{"formula": "(001) Pd5S2 surface", "sg": "C2/c, No. 15", "case": "slab thickness = 13.4 Å", "xc": "HSEsol", "calculated Eg [eV]": 0.00}
{"formula": "ordered LaIn0.25Ga0.75O3", "sg": "P-1, No. 2", "xc": "B3PW91", "calculated Eg [eV]": 5.37}
{"formula": "Cu3Si", "sg": "Pm-3m, No. 221", "xc": "LDA", "calculated Eg [eV]": 0.00}
{"formula": "Ba4CaZn", "sg": "P4/mmm", "xc": "HSE06", "calculated Eg [eV]": 0.00}
{"formula": "(10-10) Sc3NiGa3Ge2 surface", "sg": "P-62m, No. 189", "case": "slab thickness = 11.4 Å", "xc": "HSE06", "calculated Eg [eV]": 0.00}
{"formula": "(010) Ge5Si surface", "sg": "P21/m, No. 11", "case": "d_slab = 6.0 Å, hydrogen termination", "xc": "HSE06", "calculated Eg [eV]": 2.06}
{"formula": "(001) ZrTa2C3 surface", "sg": "I4/mmm, No. 139", "case": "slab thickness = 20.3 Å", "xc": "LDA", "calculated Eg [eV]": 0.00}
{"formula": "(001) Cu4MnTe4 surface", "sg": "I-42m, No. 121", "case": "slab thickness = 5.9 Å", "xc": "HSE06", "calculated Eg [eV]": 0.00}
{"formula": "(100) HfAuAg surface", "sg": "P4/nmm, No. 129", "case": "slab thickness = 5.1 Å", "xc": "PBEsol", "calculated Eg [eV]": 0.00}
{"formula": "(110) ordered AgCl0.5Br0.5 surface", "sg": "I-42d, No. 122", "case": "slab thickness = 4.2 Å", "xc": "HSE06", "calculated Eg [eV]": 3.48}
{"formula": "(100) ordered GaAs0.4Sb0.6 surface", "sg": "I-4m2, No. 119", "case": "slab thickness = 8.4 Å", "xc": "GAM", "calculated Eg [eV]": 0.59}
{"formula": "(10-11) Ru2IrO6 surface", "sg": "P-3m1, No. 164", "case": "slab thickness = 11.2 Å", "xc": "HSE06", "remark": "doubtful", "calculated Eg [eV]": 0.34}
{"formula": "Y3AlSe2", "sg": "Immm, No. 71", "xc": "HSE06", "calculated Eg [eV]": 0.00}
{"formula": "Na2Sb2SeS3", "sg": "Pm", "xc": "CAM-B3LYP", "calculated Eg [eV]": 4.00}
{"formula": "NaCoNi2O6", "sg": "C2/m, No. 12", "xc": "HSE06", "calculated Eg [eV]": 2.93}
{"formula": "Hf3TaSe4Te4", "sg": "Cm, No. 8", "case": "free-standing 2D crystal, 1-layer", "xc": "LDA", "calculated Eg [eV]": 0.00}
{"formula": "WRu5", "case": "(10-10) film, about 8 Å thick ({11-20} on the underlying hexagonal axes), with Cu for the outermost Ru", "xc": "HSE06", "calculated Eg [eV]": 0.00}
{"formula": "(11-20) Co2NiAl3 surface", "sg": "P3m1, No. 156", "case": "slab thickness = 4.0 Å", "xc": "HSE06", "calculated Eg [eV]": 0.00}
{"formula": "(100) ordered RbCl0.8I0.2 surface", "sg": "I4/mmm, No. 139", "case": "slab thickness = 9.6 Å", "xc": "HSE06", "calculated Eg [eV]": 4.06}
{"formula": "Ni2GaGe2", "sg": "Pmmn, No. 59", "xc": "HISS+SOC", "calculated Eg [eV]": 0.00}
{"formula": "(110) Co5Si surface", "sg": "P4/mmm, No. 123", "case": "slab thickness = 7.3 Å", "xc": "HSE06", "calculated Eg [eV]": 0.00}
{"formula": "Ba2As", "case": "slab cut parallel to the (100) plane, approx. thickness 10 Å, La instead of the outermost Ba", "xc": "HISS+SOC", "calculated Eg [eV]": 0.00}
{"formula": "Pd4Cd4Ag", "sg": "Imm2", "xc": "r2SCAN", "calculated Eg [eV]": 0.00}
{"formula": "(010) Ba2HgO2Br2 surface", "sg": "C2/m, No. 12", "case": "slab thickness = 4.2 Å", "xc": "HSE06", "calculated Eg [eV]": 4.85}